First-principles data

Q: What does ωB97X-D3(BJ) give for gaseous SeCl(NEt2)⁻ (doublet, in loosely held pieces, anion of: chloro(diethylamido)selenium)?
A: The Hirshfeld charge on Se is -0.16 e, the Hirshfeld charge on Cl is -0.76 e, the Hirshfeld ρs(Se) is 0.55 and the Hirshfeld ρs(Cl) is 0.00.